Computed values

Within MACE-MPA-0 (machine-learned potential), Zr2Ni4GaSb (P-3m1) (remark: without LO-TO splitting) is found to have a highest optical phonon frequency at Γ of 228 1/cm. CaRuO3 (calcium ruthenium trioxide) (Pnma) was studied in GGA-PBEsol, where its N(E) within ~0.4 eV of EF equals 0.687 states/eV per atom, its spin polarization near EF equals -10.70 % and its maximum local spin moment equals 0.647 μ_B. Cu3Pd5AgY9 (Cm) (close pair) was studied in r²SCAN, where its shortest Ag–Ag distance equals 3.431 Å. A Ga_In^× center (site 2 of 2) in Al4GaIn3N8 (P-4) (32-atom cell, from the pure elements) was studied in HSE (remark: doubtful: it includes the strain energy of another functional's geometry), where its formation enthalpy equals -1.11 eV.